formula & space group & theory & remark & result \\
\hline
triclinic Li$_2$CuCr$_2$O$_8$ & P$\bar{1}$, No. 2 & DFT (r2SCAN) & - & oxidation limit against Li 4.08 V; reduction limit against Li 3.68 V; capacity for Li of the first step of oxidation 87 mAh/g; capacity for Li of the first step of reduction 87 mAh/g \\
clinopyroxene-type LiVO$_3$ & - & r2SCAN+U & - & oxidation limit against Li 3.99 V; reduction limit against Li 3.51 V; capacity for Li of the first step of oxidation 169 mAh/g; capacity for Li of the first step of reduction 84 mAh/g \\
Li2CuW2O8 & P-1 & DFT (r2SCAN) & - & oxidation limit against Li 3.89 V; reduction limit against Li 3.03 V; capacity for Li of the first step of oxidation 94 mAh/g; capacity for Li of the first step of reduction 94 mAh/g \\
monoclinic LiVO$_2$F$_2$ & P2/c, No. 13 & r2SCAN+U & the crystal is unstable & oxidation limit against Li 4.01 V; reduction limit against Li 4.68 V \\
monoclinic Li$_2$TiO$_3$ & C2/c, No. 15 & DFT (r2SCAN) & - & oxidation limit against Li 3.61 V; capacity for Li of the first step of oxidation 488 mAh/g; capacity for Li of the first step of reduction 81 mAh/g \\